Calculated properties

| Crystal | Space group | Method | Result |
|---|---|---|---|
| Y2SeF4 | R-3m | r2SCAN shifted to the HSE06 gap | long-wavelength refractive index 2.04; high-frequency dielectric constant 4.14; refractive index at 589 nm 2.10; long-wavelength birefringence 0.005; optical birefringence at 589 nm 0.001; Vd 23 |
| BaSn3Te4 | Cmmm | r2SCAN+rVV10 | stiffness coefficient c44 10.0 GPa; stiffness coefficient c55 54.4 GPa; stiffness coefficient c66 10.2 GPa |
| SrZrV2O8 | P-3m1 | r²SCAN | me* 1.40 m₀ |
| Ti2VPt | P4/mmm | r²SCAN | formation enthalpy -0.6 eV/atom |